DFT results

AgGaMg2S4 (I-42m, No. 121) by DFT (LDA) (remark: doubtful) -> directional harmonic mean hole mass ⟨1/m_h*⟩⁻¹ 0.724 m_0
SSe3SnZn3 (P3m1, No. 156) by DFT-PBEsol (remark: doubtful: the gap is so narrow that the bands may be inverted) -> directional harmonic mean hole mass ⟨1/m_h*⟩⁻¹ 0.418 m_0
BeSSeTe2Zn3 (Pmm2, No. 25) by optB88-vdW -> directional harmonic mean hole mass ⟨1/m_h*⟩⁻¹ 0.251 m_0, mixing enthalpy with respect to Pmm2 BeZn3SeTe3 and Pmm2 BeZn3SeS3 34.31 meV/atom
C3Ge2Ti (P6_3mc, No. 186) by GLLB-SC -> directional harmonic mean hole mass ⟨1/m_h*⟩⁻¹ 0.597 m_0
At4CdMg (I4_1/a, No. 88) by r²SCAN+D3(BJ) (remark: doubtful) -> directional harmonic mean hole mass ⟨1/m_h*⟩⁻¹ 1.208 m_0
Ca2GeO6Ti (Fm-3m, No. 225) by OFR2 -> directional harmonic mean hole mass ⟨1/m_h*⟩⁻¹ 1.082 m_0
Cl6Na2Zr (I4/m, No. 87) by DFT-r2SCAN (remark: doubtful) -> directional harmonic mean hole mass ⟨1/m_h*⟩⁻¹ 2.368 m_0
Mg4Se5Zn (R-3m, No. 166) by DFT (LDA) -> directional harmonic mean hole mass ⟨1/m_h*⟩⁻¹ 0.558 m_0
BaC3Cd2N6 (C2/m, No. 12) by DFT-PBEsol -> directional harmonic mean hole mass ⟨1/m_h*⟩⁻¹ 0.919 m_0, G_VRH 20.00 GPa, VRH Young's modulus 55.25 GPa, max. Γ phonon freq. (computed cell) 2040 cm⁻¹, mixing enthalpy with respect to R-3m CdCN2 and R-3m BaCN2 8.810 meV/atom, Poisson's ratio (Voigt–Reuss–Hill average) 0.381
BCdCl2CsO3Zn (R3, No. 146) by MS1 -> directional harmonic mean hole mass ⟨1/m_h*⟩⁻¹ 2.409 m_0, mixing enthalpy with respect to R32 CsZn2BO3Cl2 and R32 CsCd2BO3Cl2 -0.968 meV/atom
Na2ScInI4Br2 (P-1) by AM05 -> directional harmonic mean hole mass ⟨1/m_h*⟩⁻¹ 1.313 m_0
B2CdO6Si (R-3, No. 148) by DFT-PBEsol -> directional harmonic mean hole mass ⟨1/m_h*⟩⁻¹ 1.660 m_0, G_VRH 80.46 GPa, VRH Young's modulus 208.7 GPa, elastic tensor component C11 406.0 GPa, elastic tensor component C12 130.5 GPa
In4AlAs2P3 (Imm2) by SOGGA -> directional harmonic mean hole mass ⟨1/m_h*⟩⁻¹ 0.119 m_0
CdO10Ti4Zn (Amm2, No. 38) by DFT-r2SCAN -> directional harmonic mean hole mass ⟨1/m_h*⟩⁻¹ 1.902 m_0, max. Γ phonon freq. (computed cell) 970.3 cm⁻¹, mixing enthalpy with respect to Cmcm ZnTi2O5 and Cmcm CdTi2O5 8.514 meV/atom
I2Sr2Te (P-3m1, No. 164) by vdW-DF-cx -> directional harmonic mean hole mass ⟨1/m_h*⟩⁻¹ 0.595 m_0, G_VRH 9.37 GPa, VRH Young's modulus 23.80 GPa, elastic tensor component C11 35.07 GPa, elastic tensor component C12 11.91 GPa
Ag3Te4V (P-43m, No. 215) by DFT-r2SCAN -> directional harmonic mean hole mass ⟨1/m_h*⟩⁻¹ 0.463 m_0, G_VRH 8.43 GPa, VRH Young's modulus 22.22 GPa, elastic tensor component C11 35.65 GPa, elastic tensor component C12 12.56 GPa, elastic tensor component C44 6.82 GPa
Ac4BrClN2O2 (C222, No. 21) by r²SCAN+D3(BJ)-ATM (remark: doubtful) -> directional harmonic mean hole mass ⟨1/m_h*⟩⁻¹ 1.427 m_0
FLi3O4S (P-43m, No. 215) by HSE03+SOC -> directional harmonic mean hole mass ⟨1/m_h*⟩⁻¹ 5.563 m_0, max. Γ phonon freq. (computed cell) 1162 cm⁻¹
BeMg3SSeTe2 (Cm, No. 8) by DFT-r2SCAN (remark: doubtful) -> directional harmonic mean hole mass ⟨1/m_h*⟩⁻¹ 0.616 m_0
AlB2Ga2P5 (Cm, No. 8) by DFT-PBEsol -> directional harmonic mean hole mass ⟨1/m_h*⟩⁻¹ 0.376 m_0, G_VRH 71.93 GPa, VRH Young's modulus 176.1 GPa, Poisson's ratio (Voigt–Reuss–Hill average) 0.224, Vickers hardness (empirical model) 10.86 GPa
SnZn3Se3Te (P3m1) by r²SCAN+rVV10 -> directional harmonic mean hole mass ⟨1/m_h*⟩⁻¹ 0.262 m_0
BiLaNa2S2Se2 (P2/m, No. 10) by DFT-r2SCAN -> directional harmonic mean hole mass ⟨1/m_h*⟩⁻¹ 0.525 m_0, max. Γ phonon freq. (computed cell) 229.5 cm⁻¹, mixing enthalpy with respect to P2/m Na2LaBiS4 and P2/m Na2LaBiSe4 20.94 meV/atom
H4Rb2Zn (I4/mmm, No. 139) by TASK (remark: doubtful) -> directional harmonic mean hole mass ⟨1/m_h*⟩⁻¹ 0.551 m_0
MgZnK2F6 (Fm-3m) by DFT (LDA) (remark: doubtful) -> directional harmonic mean hole mass ⟨1/m_h*⟩⁻¹ 3.523 m_0
Hf2S4Se4TiZr (C2/m, No. 12) by r²SCAN+D3(BJ) -> directional harmonic mean hole mass ⟨1/m_h*⟩⁻¹ 0.255 m_0, max. Γ phonon freq. (computed cell) 319.2 cm⁻¹
HgPb3STe3 (R3m, No. 160) by DFT-r2SCAN -> directional harmonic mean hole mass ⟨1/m_h*⟩⁻¹ 0.253 m_0
Zn3Se2Te (Imm2) by GLLB-SC -> directional harmonic mean hole mass ⟨1/m_h*⟩⁻¹ 0.254 m_0
PbIn4P4Se (R3m) by DFT-PBEsol (remark: doubtful) -> directional harmonic mean hole mass ⟨1/m_h*⟩⁻¹ 0.253 m_0
Ca2SnTe3 (P-3m1, No. 164) by mTASK -> directional harmonic mean hole mass ⟨1/m_h*⟩⁻¹ 0.382 m_0
BaGaOP (P3m1, No. 156) by DFT-r2SCAN -> directional harmonic mean hole mass ⟨1/m_h*⟩⁻¹ 0.258 m_0
In4S4SeTe (C2/m, No. 12) by MGGAC -> directional harmonic mean hole mass ⟨1/m_h*⟩⁻¹ 0.400 m_0
Ba4BiCl5 (Immm, No. 71) by DFT (LDA) -> directional harmonic mean hole mass ⟨1/m_h*⟩⁻¹ 0.464 m_0